First-principles data

Calculations on an N atom (in C3H10N, which has no bond to the surface; bonded to 2 H and 2 C; donating 2 H bonds to O) of reacted HNEtMe (turned into C3H10N (with H from the slab, with no bond to the surface)) on α-quartz SiO₂(0001) surface at a geminal hydroxyl coverage of 9.7 nm⁻² (coverage 0.70 per nm²) with PBEsol ΔSCF on r2SCAN+rVV10 geometries (remark: not checked against measurements; other products may be lower) yield a core-level N 1s binding-energy shift (relative to N bonded to H and 2 C in gaseous HNEtMe) of 1.94 eV. Calculations on an N atom (bonded to 2 C and Ta; N-C 1.45 Å, N-Ta 2.08 Å) of intact adsorbed Ta(NMe2)5 on Ir(111) (clean surface) (coverage 0.98 per nm²) with RPBE ΔSCF on r2SCAN+rVV10 geometries (remark: not checked against measurements; partly dissociated, with a bond stretched by over 18%; the hole is probably overscreened in this small cell; a charge-transfer final state, so the main line may lie higher) yield a core-level N 1s binding-energy shift (relative to N bonded to 2 C and Ta in gaseous Ta(NMe2)5, 1.45, 1.45 and 2.04 Å from its heavy neighbours, after adding the adsorbate-free surface's work function) of 0.27 eV. Calculations on a vacancy of N next to interstitial H in β-Si3N4 (P63/m) (charge -2, on the N site with 3 Si at 1.73 to 1.74 Å, atom: N with 3 Si at 1.69 to 1.95 Å, 2.5 Å from the defect) with r2SCAN ΔSCF (remark: such values missed their lab check) yield a N 1s XPS chemical shift vs. the equivalent site in the defect-free crystal of -2.11 eV, a N 1s core-level shift with respect to the site-averaged pristine bulk value of -2.01 eV, a N 1s BE shift due to initial-state effects, relative to the same lattice site in the pristine bulk of -1.82 eV and a ΔE_B(N 1s) due to final-state effects (vs. the same site in the pristine host) of -0.29 eV. Calculations on an N atom (in C8H24N4Ta; bonded to 2 C and Ta; N-C 1.44 Å, N-Ta 2.07 Å) of reacted Ta(NMe2)5 (split into C8H24N4Ta (on Ru) and C2H6N (on Ru)) on Ru(0001) (clean surface) (coverage 0.99 per nm²) with RPBE ΔSCF on r2SCAN+rVV10 geometries (remark: not checked against measurements; other products may be lower; the hole is probably overscreened in this small cell; a charge-transfer final state, so the main line may lie higher) yield a N 1s BE shift (adsorbate-free surface WF added, ref. avg. of inequivalent N atoms bonded to 2 C and Ta in PDMAT gas) of 0.04 eV. With PBEsol ΔSCF on r2SCAN geometries, we obtain for a complex of an O-on-N antisite defect and a vacant Si site in N₂OSi₂ (Cmc2₁) (charge -1, atom: N with 1 N at 1.57 Å and 2 Si at 1.74 to 1.80 Å, 1.2 Å from the defect) (remark: such values missed their lab check) a N 1s BE shift vs. pristine crystal of 0.06 eV. Calculations on a complex of a substitutional Al impurity at the Hf site and a substitutional N impurity at the O site in m-HfO₂ (charge +2, on the O site with 3 Hf at 2.04 to 2.14 Å, atom: N with 2 O at 1.43 to 1.47 Å, 1 Al at 1.89 Å and 1 Hf at 2.43 Å, part of the defect) with r2SCAN ΔSCF (remark: such values missed their lab check) yield a N 1s binding energy minus that of nitrogen substituting for oxygen in charge state -1 of 6.08 eV, a N 1s BE shift due to initial-state effects, relative to the N-on-O defect at q = -1 of 5.39 eV and a final-state component of the N 1s CLS (vs. N_O with q = -1) of 0.69 eV. With PBEsol ΔSCF on r2SCAN geometries, we obtain for a complex of a substitutional Ge impurity at the Al site and a vacant Al site in wurtzite AlN (P6₃mc) (charge -2, atom: N with 1 Ge at 1.79 Å and 2 Al at 1.82 Å, 1.8 Å from the defect) (remark: such values missed their lab check) a N 1s BE shift vs. pristine crystal of -1.49 eV. Calculations on an N atom (bonded to 1 Al at 1.81 Å and 2 Ga at 1.85 Å; 3.7 Å from the defect's centre; 1.0 Å into the Al0.25Ga0.75N from the interface at the N face (000-1) of Al0.25Ga0.75N) at an N vacancy (charge -1; 2.3 Å into the amorphous Si3N4 from the interface at the N face (000-1) of Al0.25Ga0.75N) in a stack of Si₃N₄/Al₀.₂₅Ga₀.₇₅N (polar faces) with PBEsol ΔSCF on HSE06 geometries (remark: atoms' shifts narrowly missed their lab check; one small model of the interface; includes a wider rearrangement of the stack; a bond of the stack has broken) yield a N 1s core-level shift (CLS) referenced to the same atom in the defect-free cell of -2.55 eV, a N 1s ΔBE, initial-state part (with defect minus without, same atom) of -2.08 eV and a core-hole screening contribution to the N 1s shift with respect to the same atom in the absence of the defect of -0.47 eV. Calculations on a complex of a substitutional Ge impurity at the Ga site and a vacant Ga site in wurtzite GaN (P6₃mc) (charge -2, atom: N with 3 Ga at 1.84 to 1.85 Å, 2.1 Å from the defect) with PBEsol ΔSCF on r2SCAN geometries (remark: such values missed their lab check) yield a N 1s BE shift vs. pristine crystal of -2.10 eV. Calculations on an N atom (bonded to 2 C and Al, and to Si of the surface; one of 2 alike) of intact adsorbed Al(NMe2)3 on p(2×2) asymmetric-dimer reconstruction of clean Si(100) (coverage 0.85 per nm²) with PBEsol ΔSCF on r2SCAN+rVV10 geometries (remark: not checked against measurements) yield a N 1s XPS chemical shift from N bound to 2 C and one Al in gas-phase Al[N(CH3)2]3 of 1.10 eV. With HSE06 ΔSCF on r2SCAN+rVV10 geometries, we obtain for an N atom (bonded to 2 C and Ta; accepting an H bond from O; one of 2 alike) of intact adsorbed Ta(NMe2)5 on amorphous InGaZnO₄ bearing 6.9 OH groups per square nanometer (coverage 0.86 per nm²) (remark: not checked against measurements; one small patch, and a learned potential made the glass; the surface is metastable, as it has a lower form; at best metastable, as a reacted form is lower) a core-level N 1s binding-energy shift (relative to N bonded to 2 C and Ta in gaseous Ta(NMe2)5, 1.45, 1.45 and 2.04 Å from its heavy neighbours) of 0.05 eV.